First-principles data

| formula | space group | case | theory | remark | normal traction Tn at rigid opening δ = 1.05 Å [GPa] | normal traction Tn at rigid opening δ = 1.4 Å [GPa] | normal traction Tn at rigid opening δ = 1.9 Å [GPa] | normal traction Tn at rigid opening δ = 2.6 Å [GPa] | normal traction Tn at rigid opening δ = 3.6 Å [GPa] |
|---|---|---|---|---|---|---|---|---|---|
| TiSi2 (titanium disilicide) | Fddd | cleavage along the (110) plane, C54-type structure, setting with b < a < c, cleavage between layers 0.72 Å apart, Si termination on both faces | r²SCAN | r2SCAN probably overstates the clean faces' magnetism | 27.5 | 20.6 | 10.4 | 3.63 | 1.03 |